Computed values

With r2SCAN+D3(BJ), we obtain for S (sulfur) (P32) an a-axis length of 7.558 angstrom and a c-axis length of 4.366 angstrom.

With r2SCAN meta-GGA, we obtain for the point defect Ca_Sr (site 1 of 2) in LiSr3Ru2O9 (lithium strontium ruthenium oxide) (P-3) (on 1 of 9 sublattice sites) an a-axis length of 5.503 angstrom, a c-axis length of 6.771 angstrom and a volume change per atom of -0.594 %.

Calculations on Zr5CoSb3 (zirconium cobalt antimonide) (P63/mcm) with r2SCAN meta-GGA yield an a-axis length of 8.626 angstrom and a c-axis length of 5.774 angstrom.

With HSE06 hybrid DFT, we obtain for the point defect P_O (site 2 of 2) in LaScBi2O6 (lanthanum scandium bismuth oxide) (R3) (on 1 of 24 sublattice sites) an a-axis length of 6.143 angstrom, a c-axis length of 15.52 angstrom, a mean distance between the dopant and its 4 nearest neighbours of 2.721 angstrom and a volume change per atom of 4.846 %.

Calculations on the point defect Ti_W in Ta-W compound Ta3W (P4/mmm) (on 1 of 8 sublattice sites) with r2SCAN meta-GGA yield an a-axis length of 4.620 angstrom, a c-axis length of 3.269 angstrom, a mean distance between the dopant and its 8 nearest neighbours of 2.864 angstrom and a volume change per atom of 0.322 %.

Calculations on P substituting for Se in MgPb2S2Se (I4/mmm) (1 in 5) with r2SCAN meta-GGA yield an a-axis length of 4.130 angstrom, a c-axis length of 17.38 angstrom, a mean distance between the dopant and its 6 nearest neighbours of 2.723 angstrom and a volume change per atom of -0.905 %.

Calculations on K2CuIrH6 (potassium copper iridium hydride) (P-3m1) with r2SCAN meta-GGA yield an a-axis length of 5.681 angstrom and a c-axis length of 4.947 angstrom.

Calculations on GaBP2 (Pm) with r2SCAN meta-GGA yield an a-axis length of 6.140 angstrom, a b of 3.517 angstrom and a c-axis length of 8.743 angstrom.

Calculations on GeBrAt (P3m1) with r2SCAN+rVV10 yield an a-axis length of 4.181 angstrom and a c-axis length of 6.660 angstrom.

Calculations on the point defect Mo_Cr in Cr2Hf2C3 (chromium hafnium carbide) (P-1) (on 1 of 10 sublattice sites) with DFT (PBEsol) yield an a-axis length of 3.085 angstrom, a b of 5.202 angstrom, a c-axis length of 5.559 angstrom, a mean distance between the dopant and its 4 nearest neighbours of 2.055 angstrom and a volume change per atom of 1.243 %.

With DFT (PBEsol), we obtain for MnRu5 (Amm2) an a-axis length of 4.196 angstrom, a b of 2.667 angstrom, a c-axis length of 13.81 angstrom, a density of 12.04 g cm⁻³, an average nearest-neighbour interatomic distance of 2.591 angstrom and an average nearest-neighbor distance around Ru (CN = 12) of 2.636 angstrom.

Calculations on the point defect Ge_Si in Cu7Si (copper silicide) (Fm-3m) (on 1 of 4 sublattice sites) with r2SCAN meta-GGA yield an a-axis length of 7.185 angstrom, a mean distance between the dopant and its 12 nearest neighbours of 2.572 angstrom and a volume change per atom of 0.776 %.

With r2SCAN meta-GGA, we obtain for the point defect N_O (6-fold site) in La2CuO4 (lanthanum cuprate) (Cmce) (on 1 of 16 sublattice sites) an a-axis length of 5.317 angstrom, a b of 13.19 angstrom, a c-axis length of 5.387 angstrom, a mean distance between the dopant and its 2 nearest neighbours of 1.872 angstrom and a volume change per atom of -0.872 %.

With r2SCAN meta-GGA, we obtain for Sr2IrZn (R3m) an a-axis length of 4.344 angstrom and a c-axis length of 24.04 angstrom.

Calculations on SrNi2Mg3 (P6/mmm) with r2SCAN meta-GGA yield an a-axis length of 5.990 angstrom, a c-axis length of 3.974 angstrom, a density of 3.738 g cm⁻³, an average nearest-neighbour interatomic distance of 2.771 angstrom and an average nearest-neighbor distance around Mg (CN = 8) of 2.814 angstrom.

With r2SCAN meta-GGA, we obtain for the point defect B_Ga (next to 1 P and 3 Sb) in Ga4Al2P3Sb3 (Pm) (on 1 of 8 sublattice sites) an a-axis length of 7.046 angstrom, a b of 4.056 angstrom, a c-axis length of 9.918 angstrom, a mean distance between the dopant and its 4 nearest neighbours of 2.253 angstrom and a volume change per atom of -3.757 %.